First-principles data

## Ag2ZnSiSe2Te2 [C2]
DFT (PBEsol) results
remark: doubtful: the gap is so narrow that the bands may be inverted
hole eff. mass (directional harmonic avg.): 0.347 m_0

## H8O12P2Zn3 [P21/c, No. 14]
r²SCAN+rVV10 results
remark: doubtful
hole eff. mass (directional harmonic avg.): 5.343 m_0

## Mo2SSe7W2 [P3m1, No. 156], +0.5% (0001) biaxial strain
rev-vdW-DF2 results
hole eff. mass (directional harmonic avg.): 1.144 m_0
strain-induced change in total energy: 0.645 meV per atom
average in-plane stress (σ_xx + σ_yy)/2 (tensile > 0): 1.117 GPa

## S7Sn2Zn5 [R3m, No. 160]
HSE06 hybrid DFT results
remark: doubtful: the gap is so narrow that the bands may be inverted
hole eff. mass (directional harmonic avg.): 2.366 m_0

## Al5As7Ga3P [R3m, No. 160], at a pressure of 4.5 GPa
MVS results
hole eff. mass (directional harmonic avg.): 0.357 m_0

## SnZrO3 [Amm2], +1% biaxial strain in the (010) plane, other dimensions held
r2SCAN meta-GGA results
hole eff. mass (directional harmonic avg.): 0.600 m_0
strain-induced change in total energy: 1.972 meV per atom
average in-plane stress (σ_xx + σ_yy)/2 (tensile > 0): 2.513 GPa

## C24H15F6O8NS8 [P-1, No. 2]
r²SCAN+rVV10 results
hole eff. mass (directional harmonic avg.): 1.800 m_0

## Sr2AlNbO6 (strontium aluminum niobate) [Fm-3m, No. 225], (111)-plane biaxial strain: +2.25%, cell clamped out of plane
r2SCAN meta-GGA results
remark: doubtful: the result may have an error that comes from the set-up or the analysis
hole eff. mass (directional harmonic avg.): 1.285 m_0

## Li8AgAuBr6 [Immm]
r2SCAN meta-GGA results
hole eff. mass (directional harmonic avg.): 0.372 m_0

## BaPtO3 (barium platinate) [Cmcm, No. 63]
DFT (PBEsol) results
hole eff. mass (directional harmonic avg.): 1.512 m_0
G_H: 63.22 GPa
modulus of elasticity (Hill average): 167.1 GPa
Hill-averaged Poisson ratio: 0.321
longitudinal sound speed in the polycrystalline material: 5.056 km/s

## C6H14N8NiO2 [P21/c, No. 14], at a pressure of 4 GPa
mTASK results
remark: doubtful
hole eff. mass (directional harmonic avg.): 3.970 m_0

## Ba2BrCl3 [P-3m1, No. 164]
DFT (PBEsol) results
hole eff. mass (directional harmonic avg.): 0.925 m_0
stiffness matrix element C11: 54.52 GPa
stiffness matrix element C12: 57.19 GPa
stiffness matrix element C13: 15.69 GPa
stiffness matrix element C33: 22.25 GPa

## HfO8Zr3 [Pmm2, No. 25], shear strain of +1.5% between the [100] and [010] directions
DFT (PBEsol) results
remark: doubtful
hole eff. mass (directional harmonic avg.): 1.776 m_0

## Ag4GeS6Si [P1, No. 1], +2% [100] uniaxial strain, lateral dimensions fixed
r2SCAN meta-GGA results
remark: doubtful
hole eff. mass (directional harmonic avg.): 1.339 m_0

## CdPbS3Sn [P3m1, No. 156]
r2SCAN meta-GGA results
hole eff. mass (directional harmonic avg.): 0.456 m_0

## GeO8Zr3 [I-42m, No. 121], at a pressure of 3 GPa
DFT (PBEsol) results
hole eff. mass (directional harmonic avg.): 1.856 m_0

## GaNbO4 (gallium niobate) [C2/m, No. 12]
r2SCAN meta-GGA results
remark: doubtful
hole eff. mass (directional harmonic avg.): 2.321 m_0

## CH7N7O4 [Pc], -2% biaxial strain in the (001) plane
HISS results
remark: doubtful
hole eff. mass (directional harmonic avg.): 3.858 m_0

## C7H4NiO2S7 [C2/c], at 1 GPa
r2SCAN meta-GGA results
remark: doubtful
hole eff. mass (directional harmonic avg.): 5.172 m_0

## B2S4Sr [Cccm, No. 66]
r2SCAN meta-GGA results
remark: doubtful
hole eff. mass (directional harmonic avg.): 0.700 m_0

## AlCl6Sc, 2D form
DFT (PBEsol) results
remark: doubtful
hole eff. mass (directional harmonic avg.): 0.924 m_0

## C5FeO5 [C2/c], -1.2% biaxial strain in the (100) plane
r²SCAN+D3(BJ) results
remark: doubtful
hole eff. mass (directional harmonic avg.): 6.272 m_0

## HfPtS3Te [P3m1], +4.5% uniaxial strain along [0001]
MN15-L results
remark: doubtful
hole eff. mass (directional harmonic avg.): 2.279 m_0

## ClCu4I3 [P-43m, No. 215], -1.5% (001) biaxial strain
DFT (PBEsol) results
hole eff. mass (directional harmonic avg.): 0.437 m_0
strain-induced change in total energy: 1.676 meV per atom
average in-plane stress (σ_xx + σ_yy)/2 (tensile > 0): -0.674 GPa